DFT results

Calculations on the Σ13 (431)[-111] symmetric tilt grain boundary in fluorite CoSi2 with DFT (r2SCAN) yield a shortest cobalt-cobalt distance of 2.36 Å, a minimum Co-Si distance of 2.12 Å and a shortest silicon-silicon distance of 2.34 Å.